{"formula": "Au4Ag3CdIn", "sg": "Cm", "xc": "HSE", "remark": "doubtful", "mixing enthalpy with respect to C2/m Au4Ag3In2 and C2/m Au4Ag3Cd2 [meV per atom]": 4.684}